| Crystal | System | Functional | Shortest In-In bond length in the cluster [angstrom] | Shortest adsorbate–S(surface) distance [angstrom] | Cluster charge by Bader (QTAIM) partitioning [e] | net spin magnetisation of the cluster by Hirshfeld partitioning [μB] | Metal–support adhesion energy of the whole cluster, with the free cluster held in its adsorbed shape (positive if bound) [eV] |
|---|---|---|---|---|---|---|---|
| a 2-atom In cluster on monolayer 1T-HfS2 | lowest flat-lying form | r²SCAN+rVV10 | 3.84 | 2.82 | 1.37 | 0.0 | 3.35 |